DFT results

Task: estimate the ωB97M-V//r2SCAN+rVV10 with a CCSD(T) cluster correction result for the etch step (*Si)2(*SiH)SiF + H2O(g) → (*Si)(*SiH)SiF(OH) + *SiH (H2O breaking the Si-Si back bond) on mono-H-terminated Si(100)-(2×1) (one H bonded to each dimer atom) (surface area of 1.18 nm² per cell) (remark: r2SCAN+rVV10 missed its lab check on barriers).
Answer: activation barrier (from the adsorbed state) 1.66 eV, transition-state energy (relative to the separated reactants) 1.31 eV, reverse barrier 1.70 eV and overall barrier (largest rise from any state to a later one) 1.66 eV

Task: estimate the rev-vdW-DF2//r2SCAN+rVV10 result for the reaction O-Zr(C5H5)(NMe2)2* + NH3 → O-Zr(C5H5)(NH2)(NMe2)* + HNMe2 (co-reactant's ligand exchange; following O-H* + ZrCp(NMe2)3 → O-Zr(C5H5)(NMe2)2* + HNMe2; the grafted Zr is bonded to one O of the surface) on SiO₂(101) surface (α-cristobalite) bearing 4.9 OH/nm² as single silanols (A = 1.63 nm² per surface cell) (remark: r2SCAN+rVV10 missed its lab check on barriers; a barrierless path may exist; a higher saddle may lie on the way; a lower path may exist; other bonds change too).
Answer: activation barrier (from an intermediate) 1.25 eV, transition-state energy (relative to the separated reactants) -0.04 eV, reverse barrier (from an intermediate) 0.29 eV and overall barrier (largest rise from any state to a later one, desorption included) 1.53 eV